Calculated properties

crystal; symmetry; method; result
Cd3S2Br2; R-3m, No. 166; derived from a calculation of effective masses (r2SCAN on HSE06+D3's structure, without spin-orbit coupling); r2SCAN-calculated average conduction-band effective mass parallel to the layers 0.28 m_e
GeS2; P42/nmc, No. 137; r2SCAN; theoretical minimum direct band gap 1.80 eV